First-principles data

crystal & space group & theory & formation energy [eV/atom] \\
\hline
MnNb$_{3}$Se$_{8}$ & P$\bar{6}$m2, #187 & r²SCAN+rVV10 & -0.9 \\
Ta3P & P42/n & r²SCAN & -0.7 \\
BiSe2 & C2/m & r²SCAN+D4 & -0.3 \\
BiHf$_{15}$N$_{8}$ & Imm2, #44 & r²SCAN & -1.2 \\